Calculations on the reaction RuO(Cp)* → Ru(Cp)* + O* on Ru(10-15) with r²SCAN+rVV10//rev-vdW-DF2 (remark: the same calculation in rev-vdW-DF2 missed its lab check) yield an activation barrier from the adsorbed reactant of 0.14 eV.